Computed values

Ag3CuCl4 [I-42m, no. 121]
functional: DD-r2SCANH
calculated band gap: 3.12 eV